First-principles data

crystal	symmetry	system	functional	ΔE_pot at 7.33 fs (relative to the pristine crystal) [eV]	ΔE_pot at 11.77 fs (relative to the pristine crystal) [eV]	ΔE_pot at 16.41 fs (relative to the pristine crystal) [eV]	ΔE_pot at 24.06 fs (relative to the pristine crystal) [eV]	ΔE_pot at 35.81 fs (relative to the pristine crystal) [eV]	ΔE_pot at 51.71 fs (relative to the pristine crystal) [eV]
cubic GaSb	F-43m	PKA on the Sb sublattice, bonded to 4 Ga, 144-atom cell at 0 K, kicked along [-0.08 -1 -0.75], 33° from pointing at a bonded neighbour, on a line that passes 0.7 Å from the Sb atom 4.3 Å ahead, one trajectory after a recoil of 17.2 eV	r²SCAN molecular dynamics	0.72	1.89	3.48	5.22	4.53	6.64